Ti5Pt3 (P63/mcm), (10-11) surface; DFT (PBEsol); specific surface energy 2.2 J/m2
Ga1 O24 P8 Rb7 (P1), gap: G0W0; G0W0@r2SCAN (remark: may be a smaller cell's indirect gap); calculated G0W0 direct quasiparticle gap 7.81 eV